Calculated properties

According to GGA-PBEsol, tetragonal MnCs2H5F [I4mm, No. 107] (remark: doubtful: the cell and its end members may not have kept one structure) has a mixing enthalpy with respect to Fm-3m Cs2MnF6 and Fm-3m Cs2MnH6 of -27.28 meV per atom.